First-principles data

At the r²SCAN level, Sc2SbS in R-3m shows an average volume per atom of 21.3 Å³ per atom.
At the PBEsol level, In₂Cd₂AuRh in P4mm (3 + 3 superlattice) shows an average volume per atom of 21.7 Å³ per atom.
According to SevenNet-l3i5 (machine-learned potential), SnPd₅ in Cmmm has an average volume per atom of 16.2 Å³ per atom.
At the MACE-MPA-0 (machine-learned potential) level, CrFeGe2 in Fm-3m shows an average volume per atom of 12.9 Å³ per atom.